vdW-DF-cx run on V (Im-3m) finished: density of states within about 0.4 eV of the Fermi level = 1.652 states/eV per atom
HSE12s run on ScPt4Al3 (R-3m), neutral Sc vacancy, 32-atom cell finished: density of states within about 0.4 eV of the Fermi level = 0.278 states/eV per atom
N12 run on Cu5MgO8 (I-4m2) (remark: not the ground state) finished: density of states within about 0.4 eV of the Fermi level = 1.071 states/eV per atom, largest spin moment on one atom = 0.000 μB
DFT-PBEsol run on ordered CoNiGe0.5Si1.5 (Pm) finished: density of states within about 0.4 eV of the Fermi level = 0.361 states/eV per atom